First-principles data

| compound | system | method | remark | distance from the attacked P to the double bond's O [Å] | distance from the attacked P to the molecule's attacking H [Å] | distance from the molecule's attacking H to the transferred H [Å] | distance from the double bond's O to the transferred H [Å] |
|---|---|---|---|---|---|---|---|
| phosphorus-doped oxide (PSG) with 1 P per 8 Si (Si₃₂P₄O₇₄ cell) | reaction P=O + H2 → P(H)-OH of one molecule with one P=O bond, at one 1.45 Å bond picked for a low product, with the attacked P bonded to 4 O, and the double bond's O to 1 P, in the product | r2SCAN+rVV10 | the glass is a bond-switching model | 1.58 | 1.39 | 3.33 | 0.99 |